compound, space group, lab value, method, result
orthorhombic Zr₄AlC₂, Cmcm, -, "r2SCAN, quasi-harmonic to first order", r²SCAN orientation-averaged coefficient of linear thermal expansion at 300 K 6.3 ×10⁻⁶ K⁻¹; r²SCAN mean coefficient of linear thermal expansion (CLTE) between 300 and 1000 K 7.08 ×10⁻⁶ K⁻¹; mode-averaged Grüneisen parameter at 300 K calculated with the r²SCAN functional 1.33; r2SCAN thermal pressure coefficient at 300 K 2.81 MPa/K
monoclinic LiNb₃O₈, P2₁/c, -, "r2SCAN, quasi-harmonic to first order", r²SCAN orientation-averaged coefficient of linear thermal expansion at 300 K 10.1 ×10⁻⁶ K⁻¹; r²SCAN mean coefficient of linear thermal expansion (CLTE) between 300 and 1000 K 11.6 ×10⁻⁶ K⁻¹; mode-averaged Grüneisen parameter at 300 K calculated with the r²SCAN functional 1.14; r2SCAN thermal pressure coefficient at 300 K 3.06 MPa/K
rhombohedral ordered Hg₀.₅Zn₀.₅Se₀.₅S₀.₅, R3m, -, "r2SCAN, quasi-harmonic to first order", r²SCAN orientation-averaged coefficient of linear thermal expansion at 300 K 6.1 ×10⁻⁶ K⁻¹; r²SCAN mean coefficient of linear thermal expansion (CLTE) between 300 and 1000 K 6.6 ×10⁻⁶ K⁻¹; mode-averaged Grüneisen parameter at 300 K calculated with the r²SCAN functional 0.69; r2SCAN thermal pressure coefficient at 300 K 1.10 MPa/K
hexagonal Ca₃SbBO₃, P6₃/mmc, -, "r2SCAN, quasi-harmonic to first order", r²SCAN orientation-averaged coefficient of linear thermal expansion at 300 K 13.2 ×10⁻⁶ K⁻¹; r²SCAN mean coefficient of linear thermal expansion (CLTE) between 300 and 1000 K 14.1 ×10⁻⁶ K⁻¹; mode-averaged Grüneisen parameter at 300 K calculated with the r²SCAN functional 1.45; r2SCAN thermal pressure coefficient at 300 K 2.52 MPa/K
tetragonal Fe₂B, I4/mcm, linear thermal expansion coefficient 7.85 10⁻⁶/K (CuAl2 type), "r2SCAN, quasi-harmonic to first order", r²SCAN orientation-averaged coefficient of linear thermal expansion at 300 K 9.6 ×10⁻⁶ K⁻¹; r²SCAN mean coefficient of linear thermal expansion (CLTE) between 300 and 1000 K 10.9 ×10⁻⁶ K⁻¹; mode-averaged Grüneisen parameter at 300 K calculated with the r²SCAN functional 1.79; r2SCAN thermal pressure coefficient at 300 K 6.65 MPa/K
tetragonal Pt₂Si, -, -, "r2SCAN, quasi-harmonic to first order", r²SCAN orientation-averaged coefficient of linear thermal expansion at 300 K 8.2 ×10⁻⁶ K⁻¹; r²SCAN mean coefficient of linear thermal expansion (CLTE) between 300 and 1000 K 8.7 ×10⁻⁶ K⁻¹; mode-averaged Grüneisen parameter at 300 K calculated with the r²SCAN functional 2.19; r2SCAN thermal pressure coefficient at 300 K 5.41 MPa/K
rhombohedral GdNi₃, R3̄m, -, "r2SCAN, quasi-harmonic to first order", r²SCAN orientation-averaged coefficient of linear thermal expansion at 300 K 11.18 ×10⁻⁶ K⁻¹; r²SCAN mean coefficient of linear thermal expansion (CLTE) between 300 and 1000 K 11.8 ×10⁻⁶ K⁻¹; mode-averaged Grüneisen parameter at 300 K calculated with the r²SCAN functional 1.63; r2SCAN thermal pressure coefficient at 300 K 4.57 MPa/K
tetragonal SmFe₂Ge₂, I4/mmm, -, "r2SCAN, quasi-harmonic to first order", r²SCAN orientation-averaged coefficient of linear thermal expansion at 300 K 12.7 ×10⁻⁶ K⁻¹; r²SCAN mean coefficient of linear thermal expansion (CLTE) between 300 and 1000 K 13.4 ×10⁻⁶ K⁻¹; mode-averaged Grüneisen parameter at 300 K calculated with the r²SCAN functional 1.80; r2SCAN thermal pressure coefficient at 300 K 4.10 MPa/K
rhombohedral Y₂AgZn₁₆, R3m, -, "r2SCAN, quasi-harmonic to first order", r²SCAN orientation-averaged coefficient of linear thermal expansion at 300 K 18.5 ×10⁻⁶ K⁻¹; mode-averaged Grüneisen parameter at 300 K calculated with the r²SCAN functional 2.02; r2SCAN thermal pressure coefficient at 300 K 5.16 MPa/K
LiRhAl3, Cmcm, -, "r2SCAN+rVV10, quasi-harmonic to first order", r²SCAN orientation-averaged coefficient of linear thermal expansion at 300 K 12.2 ×10⁻⁶ K⁻¹; r²SCAN mean coefficient of linear thermal expansion (CLTE) between 300 and 1000 K 13.5 ×10⁻⁶ K⁻¹; mode-averaged Grüneisen parameter at 300 K calculated with the r²SCAN functional 1.73; r2SCAN thermal pressure coefficient at 300 K 4.44 MPa/K
spinel Ni₂GeO₄, -, -, "r2SCAN, quasi-harmonic to first order", r²SCAN orientation-averaged coefficient of linear thermal expansion at 300 K 5.9 ×10⁻⁶ K⁻¹; r²SCAN mean coefficient of linear thermal expansion (CLTE) between 300 and 1000 K 7.5 ×10⁻⁶ K⁻¹; mode-averaged Grüneisen parameter at 300 K calculated with the r²SCAN functional 1.18; r2SCAN thermal pressure coefficient at 300 K 3.65 MPa/K
Sm5Ir2Bi, I4/mcm, -, "r2SCAN, quasi-harmonic to first order", r²SCAN orientation-averaged coefficient of linear thermal expansion at 300 K 14.51 ×10⁻⁶ K⁻¹; r²SCAN mean coefficient of linear thermal expansion (CLTE) between 300 and 1000 K 15.1 ×10⁻⁶ K⁻¹; mode-averaged Grüneisen parameter at 300 K calculated with the r²SCAN functional 1.61; r2SCAN thermal pressure coefficient at 300 K 2.46 MPa/K